Task: estimate the r²SCAN+rVV10 result for FInO3Te [P2_1/c].
Answer: mean net atomic charge of In from Bader analysis 2.05 e, mean net atomic charge of Te from Bader analysis 2.48 e, mean net atomic charge of O from Bader analysis -1.25 e and mean net atomic charge of F from Bader analysis -0.78 e